Computed values

Crystal & Space group & Functional & Result \\
\hline
Te & R3̄m & r2SCAN+rVV10 & CIELAB lightness 99; color coordinate a* 0.00; b* coordinate in CIELAB colour space 0.00; chroma C* 0.00 \\
Mn₅OF₁₁ & P1 & r2SCAN+U & elastic stiffness constant C24 -2.3 GPa; elastic stiffness constant C25 -1.0 GPa; elastic stiffness constant C26 1.3 GPa; elastic stiffness constant C34 -5.9 GPa; elastic stiffness constant C35 -1.3 GPa; elastic stiffness constant C36 3.5 GPa \\
Cs₂Cu₃SnF₁₂ & P2₁/c & r2SCAN+U & magnetic moment 0.00 μB per atom \\
Sr5Mn3O12F & P63/m & HSE06 & maximum absolute local magnetic moment on Mn (atomic-sphere integration) 1.57 Bohr magnetons \\
LaTe₂ & Pma2 & r2SCAN+rVV10 & ε″ (interband, 3 eV) 9.8; ε″ (interband, 5 eV) 11 \\
YSc2Sb & Cmcm & r2SCAN+rVV10 & mean net atomic charge of Y from Bader analysis 1.13 e; mean net atomic charge of Sc from Bader analysis 0.64 e; mean net atomic charge of Sb from Bader analysis -2.41 e \\
Pt₁₄CuIn & Amm2 & r2SCAN & V_zz(Cu) 3.17 ×10²¹ V/m²; electric field gradient asymmetry η at the copper nucleus 0.36; magnitude of the Cu quadrupole coupling constant 16.9 MHz; highest nuclear quadrupole resonance frequency of copper 8.62 MHz; V_zz(In) 4.70 ×10²¹ V/m²; electric field gradient asymmetry η at the indium nucleus 0.08 \\
BaMoTeO5F2 & P21/c & r2SCAN & 5p orbital population per Te atom (occupied states) 1.8; Te 5p-band center vs. VBM (occupied states) -4.08 eV; 2p orbital population per O atom (occupied states) 4.9; O 2p-band center vs. VBM (occupied states) -2.46 eV; 2p orbital population per F atom (occupied states) 5.7; F 2p-band center vs. VBM (occupied states) -2.78 eV \\
Pd₂CuAu & P4/mmm & r2SCAN & elastic stiffness constant C11 220 GPa; elastic stiffness constant C12 130 GPa; elastic stiffness constant C13 164 GPa; elastic stiffness constant C33 187 GPa; elastic stiffness constant C44 79.7 GPa; elastic stiffness constant C66 48.1 GPa \\
NpHI2 & Cm & r2SCAN+rVV10 & enthalpy of formation -1.22 eV atom⁻¹ \\
RuSe₂ & C2/m & r2SCAN+rVV10 & Fermi-level density of states 0.042 per eV per atom \\
TlTbTe2 & R-3m & r2SCAN+rVV10 & electron mass m* in the basal (ab) plane 0.39 m₀; electron effective mass along c 5.2 m₀ \\